isolated neutral I–Ta diatomic system, lowest-lying state found, measured from the free-atom dissociation limit by scalar-relativistic ωB97M-V (remark: not checked against measurements; lacks spin-orbit coupling, which matters here) -> interaction potential at an internuclear distance of 1.1 Å 199.6 eV, interaction potential at an internuclear distance of 1.2 Å 132.8 eV, interaction potential at an internuclear distance of 1.3 Å 89.93 eV, interaction potential at an internuclear distance of 1.4 Å 61.14 eV, interaction potential at an internuclear distance of 1.5 Å 40.55 eV, interaction potential at an internuclear distance of 1.6 Å 26.33 eV
isolated neutral Ne–Na diatomic system, lowest-lying state found, measured from the free-atom dissociation limit by scalar-relativistic PBE0 (remark: not checked against measurements) -> interaction potential at an internuclear distance of 0.35 Å 786.5 eV, interaction potential at an internuclear distance of 0.4 Å 553.2 eV, interaction potential at an internuclear distance of 0.45 Å 399.0 eV, interaction potential at an internuclear distance of 0.5 Å 295.1 eV, interaction potential at an internuclear distance of 0.6 Å 174.6 eV, interaction potential at an internuclear distance of 0.7 Å 115.5 eV
isolated neutral Cr–Co diatomic system, lowest-lying state found, measured from the free-atom dissociation limit by scalar-relativistic ωB97M-V (remark: not checked against measurements) -> interaction potential at an internuclear distance of 1.1 Å 32.92 eV, interaction potential at an internuclear distance of 1.2 Å 18.75 eV, interaction potential at an internuclear distance of 1.3 Å 10.96 eV, interaction potential at an internuclear distance of 1.4 Å 6.814 eV, interaction potential at an internuclear distance of 1.5 Å 4.332 eV, interaction potential at an internuclear distance of 1.6 Å 2.937 eV
isolated neutral As–Cs diatomic system, lowest-lying state found, measured from the free-atom dissociation limit by scalar-relativistic PBE0 (remark: not checked against measurements) -> interaction potential at an internuclear distance of 0.7 Å 881.5 eV, interaction potential at an internuclear distance of 0.8 Å 535.8 eV, interaction potential at an internuclear distance of 0.9 Å 334.2 eV, interaction potential at an internuclear distance of 1 Å 217.1 eV, interaction potential at an internuclear distance of 1.1 Å 145.8 eV, interaction potential at an internuclear distance of 1.2 Å 99.54 eV
isolated neutral Fe–Se diatomic system, lowest-lying state found, measured from the free-atom dissociation limit by scalar-relativistic ωB97M-V (remark: not checked against measurements) -> interaction potential at an internuclear distance of 2 Å -2.320 eV
isolated neutral O–Ta diatomic system, lowest-lying state found, measured from the free-atom dissociation limit by scalar-relativistic ωB97M-V (remark: not checked against measurements; lacks spin-orbit coupling, which matters here) -> interaction potential at an internuclear distance of 1.4 Å -3.995 eV, interaction potential at an internuclear distance of 1.5 Å -6.557 eV
isolated neutral Co–Sb diatomic system, lowest-lying state found, measured from the free-atom dissociation limit by scalar-relativistic r2SCAN (remark: not checked against measurements) -> interaction potential at an internuclear distance of 0.7 Å 643.3 eV, interaction potential at an internuclear distance of 0.8 Å 394.9 eV, interaction potential at an internuclear distance of 0.9 Å 249.6 eV
isolated neutral Ti–Au diatomic system, lowest-lying state found, measured from the free-atom dissociation limit by scalar-relativistic LDA (remark: not checked against measurements) -> interaction potential at an internuclear distance of 0.3 Å 9721.3 eV, interaction potential at an internuclear distance of 0.35 Å 6501.8 eV, interaction potential at an internuclear distance of 0.4 Å 4450.5 eV, interaction potential at an internuclear distance of 0.45 Å 3128.7 eV, interaction potential at an internuclear distance of 0.5 Å 2263.3 eV, interaction potential at an internuclear distance of 0.6 Å 1255.8 eV